DFT results

Q: What does GGA-PBEsol give for MgZrRh [P4/nmm]?
A: The bulk modulus is 89 GPa.